{"formula": "HgCd2F6", "sg": "Immm, no. 71", "xc": "DD-r2SCANH with spin-orbit coupling", "DD-r²SCANH direct–fundamental gap difference Eg,dir − Eg [eV]": 0.02}
{"formula": "YOI (yttrium oxide iodide)", "sg": "P4/nmm, no. 129", "xc": "DD-r2SCANH with spin-orbit coupling", "DD-r²SCANH direct–fundamental gap difference Eg,dir − Eg [eV]": 0.25}
{"formula": "CdGe2I6", "sg": "P-31m", "xc": "DD-r2SCANH with spin-orbit coupling", "DD-r²SCANH direct–fundamental gap difference Eg,dir − Eg [eV]": 0.25}
{"formula": "CaScO2Cl", "sg": "C2/m", "xc": "DD-r2SCANH", "DD-r²SCANH direct–fundamental gap difference Eg,dir − Eg [eV]": 0.00}
{"formula": "B1 barium monoselenide", "xc": "DD-r2SCANH with spin-orbit coupling", "DD-r²SCANH direct–fundamental gap difference Eg,dir − Eg [eV]": 0.22}
{"formula": "BiAsO4", "sg": "P21/c", "xc": "DD-r2SCANH with spin-orbit coupling", "DD-r²SCANH direct–fundamental gap difference Eg,dir − Eg [eV]": 0.11}
{"formula": "CsTaO3 (caesium tantalate)", "sg": "Pbcm, no. 57", "xc": "DD-r2SCANH with spin-orbit coupling", "DD-r²SCANH direct–fundamental gap difference Eg,dir − Eg [eV]": 0.04}
{"formula": "2H-tungsten disulphide", "xc": "DD-r2SCANH with spin-orbit coupling", "DD-r²SCANH direct–fundamental gap difference Eg,dir − Eg [eV]": 0.22}
{"formula": "CaYSi4N7", "sg": "P63, no. 173", "xc": "DD-r2SCANH with spin-orbit coupling", "DD-r²SCANH direct–fundamental gap difference Eg,dir − Eg [eV]": 0.35}
{"formula": "LaSI (lanthanum sulfoiodide)", "sg": "P4/nmm, no. 129", "xc": "DD-r2SCANH with spin-orbit coupling", "DD-r²SCANH direct–fundamental gap difference Eg,dir − Eg [eV]": 0.00}
{"formula": "Na2Si3O7", "sg": "C2/c", "xc": "DD-r2SCANH", "DD-r²SCANH direct–fundamental gap difference Eg,dir − Eg [eV]": 0.00}
{"formula": "kieserite-type MgSeO4·H2O", "xc": "DD-r2SCANH with spin-orbit coupling", "DD-r²SCANH direct–fundamental gap difference Eg,dir − Eg [eV]": 0.00}
{"formula": "Hg2CdF6", "sg": "I4/mmm, no. 139", "xc": "DD-r2SCANH with spin-orbit coupling", "DD-r²SCANH direct–fundamental gap difference Eg,dir − Eg [eV]": 0.00}
{"formula": "SiP2O7 (silicon diphosphate)", "sg": "P63/m, no. 176", "xc": "DD-r2SCANH", "DD-r²SCANH direct–fundamental gap difference Eg,dir − Eg [eV]": 0.00}
{"formula": "CuGaCl4", "sg": "P-43n, no. 218", "xc": "DD-r2SCANH with spin-orbit coupling", "DD-r²SCANH direct–fundamental gap difference Eg,dir − Eg [eV]": 0.00}
{"formula": "TlScSe2", "sg": "R-3m, no. 166", "xc": "DD-r2SCANH with spin-orbit coupling", "DD-r²SCANH direct–fundamental gap difference Eg,dir − Eg [eV]": 0.82}
{"formula": "Sr2HfSiO6", "sg": "Fm-3m", "xc": "DD-r2SCANH with spin-orbit coupling", "DD-r²SCANH direct–fundamental gap difference Eg,dir − Eg [eV]": 0.00}
{"formula": "matlockite-type lanthanum oxide chloride", "xc": "DD-r2SCANH with spin-orbit coupling", "DD-r²SCANH direct–fundamental gap difference Eg,dir − Eg [eV]": 0.00}
{"formula": "ScOCl (scandium oxide chloride)", "sg": "R-3m, no. 166", "xc": "DD-r2SCANH", "DD-r²SCANH direct–fundamental gap difference Eg,dir − Eg [eV]": 0.85}
{"formula": "CaIF", "sg": "P4/nmm, no. 129", "xc": "DD-r2SCANH with spin-orbit coupling", "DD-r²SCANH direct–fundamental gap difference Eg,dir − Eg [eV]": 0.12}
{"formula": "B4O5S", "sg": "P1, no. 1", "xc": "DD-r2SCANH", "DD-r²SCANH direct–fundamental gap difference Eg,dir − Eg [eV]": 0.23}
{"formula": "β-tantalum oxide nitride", "sg": "P21/c, no. 14", "xc": "DD-r2SCANH with spin-orbit coupling", "DD-r²SCANH direct–fundamental gap difference Eg,dir − Eg [eV]": 0.22}
{"formula": "rock-salt CaO", "sg": "Fm-3m", "xc": "DD-r2SCANH", "DD-r²SCANH direct–fundamental gap difference Eg,dir − Eg [eV]": 0.43}
{"formula": "CaAl2ThO6", "sg": "P21/m, no. 11", "xc": "DD-r2SCANH with spin-orbit coupling", "DD-r²SCANH direct–fundamental gap difference Eg,dir − Eg [eV]": 0.03}